crystal  space group  functional  sizes of the largest moments within atomic spheres (Cu) [μB]
Ba$_{4}$La$_{2}$Cu$_{2}$O$_{9}$  P$\bar{4}$n2, no. 118  HSE06  0.67